crystal & symmetry & case & functional & remark & result \\
\hline
hydroxylated anatase TiO2(001), with 4.7 terminal OH per nm² & - & adsorbed product of the step O-H* + Ti(NEtMe)4 → O-Ti(NEtMe)3* + HNEtMe, coverage 0.78 per nm² & r2SCAN on r2SCAN+rVV10 geometries & the real surface's full reconstruction is left out; the product may have lower forms & vacuum-level shift upon adsorption (vs. the adsorbate-free surface) -0.62 eV \\
reaction SiH2I2* → SiH2I* + I* on Si-terminated tetragonal MoSi2(112) precovered with 3.6 (Cp) per nm² & - & 1.65 nm² cell & optB88-vdW//rev-vdW-DF2 & the same calculation in rev-vdW-DF2 missed its lab check on clean surfaces' barriers; the layer rearranges into a higher form than its reference, and a lower one may exist; the search may have missed a lower arrangement of the layer & activation energy from the adsorbed reactant 1.11 eV; reverse activation barrier from the separately adsorbed products 1.11 eV; saddle-point energy with respect to the gaseous reactant 0.55 eV \\
monoclinic HfO2 & P21/c & Sn on Hf's site next to Zr on Hf's site, charge 0, atom: Zr with 7 O at 2.05 to 2.27 Å, part of the defect & r2SCAN ΔSCF & such values missed their lab check, which had only other elements & Zr 3d XPS chemical shift vs. Zr on the Hf site (q = 0) 0.04 eV; initial-state contribution to the Zr 3d core-level shift relative to substitutional Zr on the Hf site in charge state 0 0.04 eV; final-state relaxation contribution to the Zr 3d BE shift (reference: Zr on the Hf sublattice at charge 0) 0.00 eV \\
amorphous Ga-Zn oxide (Ga:Zn = 1:2) & - & mean spectrum of 8 random O atoms, defect-free, quenched sample 1, 1 eV broadening, energy scale calibrated to ZnO's measured peak & LAK with a full core hole on r2SCAN geometries & not checked against measurements; a learned potential made the glass & oxygen K-shell absorption cross-section σ at the spectrum's only peak 1.05 Mb \\
Ga on Al's site near the interface of Al2O3 on Al0.25Ga0.75N(0001) & - & 1.7 Å into the amorphous Al2O3 from interface 1, the Ga face, (0001), of Al0.25Ga0.75N against Al2O3, at a site bonded to 5 O & DFT-HSE06 & one site in one model; one charge is only metastable; this method missed its lab check & optical (vertical) defect level for charge -1 → 0, referenced to the valence band edge of Al$_{0.25}$Ga$_{0.75}$N 2.91 eV; reorganisation energy released in charge state 0 after vertical charge transition from -1 1.80 eV; configuration coordinate displacement ΔQ for the 0/-1 transition 3.1 amu^½ Å \\
gas-phase dissociation YCl3(NMe3) → YCl3 + NMe3 & - & - & ωB97M-V//ωB97X-D3(BJ) & not checked against measurements & bond dissociation energy at 0 K 1.74 eV \\
H$_3$PO$_4$-induced splitting of Si(OH)$_2$F-OSiH$_3$ (SiO$_2$ model cluster) at its Si–O bond under aqueous conditions & - & 4 further explicit waters, etchant at 1 mol/L, an alternative to the lowest path found, associative path & LC-ωPBE-D3(BJ)/SMD//B3LYP-D4 & this method missed its lab check & ΔG‡ at 25 °C (maximum rise in G from the reactants or any prior minimum) 65.6 kJ/mol \\
pre-reaction complex of the gas-phase silylation ReCl$_5$ + SiH$_2$Cl$_2$ → Re(SiHCl$_2$)Cl$_4$ + HCl & - & triplet & ωB97X-V & - & Hirshfeld charge of the first reactant fragment 0.05 e; α minus β electron population on the first reactant's atoms 2.00 \\